1. amorphous InGaZnO₄ cooled from the melt at 3 K/ps, O atom (bonded to 1 In and 2 Ga; 3.50 Å from the defect) at an O vacancy holding two H (charge 0; as two H on metals; the missing O was bonded to 1 In, 1 Ga and 2 Zn; nearest metals Ga at 1.9 Å, Zn at 2.2 Å, In at 2.4 Å, Zn at 2.5 Å and Ga at 3.5 Å): r²SCAN (remark: such values missed their lab check; a learned potential made the glass) NQCC C_Q for ¹⁷O 4.36 MHz, quadrupolar asymmetry parameter ηQ 0.21